Computed values

[r²SCAN+rVV10] C6H16Cl6HfN2S2 (space group P21/c): m_e* = 5.20 mₑ
[r²SCAN+U] SrMnO2Cl (space group Cmcm, #63): m_e* = 2.60 mₑ
[r²SCAN+rVV10] Cs2CuCl7 (space group I4/mmm): m_e* = 0.66 mₑ
[r2SCAN meta-GGA] Ta2NbO7F (space group Cmmm, #65): m_e* = 0.52 mₑ
[r²SCAN+rVV10] LiRaAs (space group P63/mmc): m_e* = 0.19 mₑ
[r²SCAN+rVV10] K2NdTmS4 (space group P2/m, #10): m_e* = 0.58 mₑ
[r2SCAN meta-GGA] K2Li2PbO4 (space group C2/m): m_e* = 0.51 mₑ
[r²SCAN+rVV10] ordered CuBr1.5Cl0.5 (space group C2/m, #12): m_e* = 2.30 mₑ
[r²SCAN+rVV10] Rb2BaSnTe4 (space group I-42m, #121): m_e* = 0.42 mₑ
[r²SCAN+rVV10] BaYAgTe3 (space group Cmcm, #63): m_e* = 0.59 mₑ
[r2SCAN meta-GGA] BaIr4In2Ge4 (space group I-42m, #121): m_e* = 0.84 mₑ
[r2SCAN meta-GGA] BaF4 (space group R-3m, #166): m_e* = 3.50 mₑ
[r²SCAN+rVV10] C4H12O10Sr (space group P-1): m_e* = 5.70 mₑ
[r2SCAN meta-GGA] Sr2AmTaO6 (space group P2_1/c, #14): m_e* = 4.70 mₑ
[r2SCAN meta-GGA] KTl2Sc3F12 (space group R-3m, #166): m_e* = 12.00 mₑ
[r²SCAN+rVV10] Ca4SbS2 (space group Cmcm): m_e* = 0.41 mₑ
[r2SCAN meta-GGA] PdSeO4 (space group C2/c, #15): m_e* = 4.20 mₑ
[r²SCAN+U+rVV10] CsTmMnBr6 (space group P312, #149): m_e* = 4.00 mₑ
[r2SCAN meta-GGA] Ag5(PO4)Se (space group P4/nmm): m_e* = 0.31 mₑ
[r²SCAN+rVV10] RbTl2ScBr6 (space group R-3): m_e* = 3.70 mₑ
[r2SCAN meta-GGA] TlBe2(BO3)F2 (space group R32, #155): m_e* = 0.57 mₑ
[r²SCAN+rVV10] C5H6ClN3O3 (space group P2_1/c, #14): m_e* = 4.30 mₑ
[r2SCAN meta-GGA] K2Cd(N3)4 (space group C2/m, #12): m_e* = 4.70 mₑ
[r²SCAN+rVV10] SrLaAgS3 (space group Cmcm): m_e* = 0.98 mₑ
[r²SCAN+rVV10] Ca3As2P (space group P-62m, #189): m_e* = 0.19 mₑ
[r2SCAN meta-GGA] RbTiO(PO4) (space group Pna21): m_e* = 6.60 mₑ
[r2SCAN meta-GGA] MgBe2P2 (space group P-3m1, #164): m_e* = 0.33 mₑ
[r²SCAN+U] Ba3FeGe5O14 (space group C2): m_e* = 0.42 mₑ
[r²SCAN+rVV10] Tl2InSbCl6 (space group R3, #146): m_e* = 1.30 mₑ
[r2SCAN meta-GGA] BaNpTiO6 (space group P-31c, #163): m_e* = 13.00 mₑ
[r²SCAN+U] Li4Mn5O10 (space group P-1): m_e* = 2.20 mₑ
[r²SCAN+rVV10] C18H14N4O6Zn (space group P-1, #2): m_e* = 4.30 mₑ